DFT results

Q: What does PBEsol give for rhombohedral La1 Li1 Se2 (R-3m)?
A: The bulk modulus is 40 GPa.

Q: What does r2SCAN give for tetragonal Nb2 Ru1 (I4/mcm)?
A: The crystal density is 9.208 g/cm³, the average nearest-neighbor distance is 2.689 angstrom, the unit-cell parameter a is 6.183 angstrom, the cell length c is 5.413 angstrom and the mean distance d_avg of the 10 nearest atoms from the Ru site is 2.692 angstrom.